First-principles data

Cr3Co in Cmcm was studied in DFT-r2SCAN (remark: doubtful: it includes the strain energy of another functional's geometry), where its formation enthalpy equals 0.2 eV per atom.
Within r2SCAN+SOC, the (11-20) facet of HgInPSe in No. 160 (film 6.3 angstroms in thickness) is found to have a computed energy band gap of 1.3 eV.
Within DFT-PBEsol, Ca4In2Ga2PN3 in No. 107 is found to have a volume of 19 Å³/atom.
ordered Mo0.5W2.5FeS4 in No. 1 was studied in DFT-r2SCAN, where its highest spin magnetic moment among all atomic sites equals 3.340 μ_B and its E_mix (ref. Mo3FeS4 and W3FeS4, both P-1) equals -3.722 meV atom⁻¹.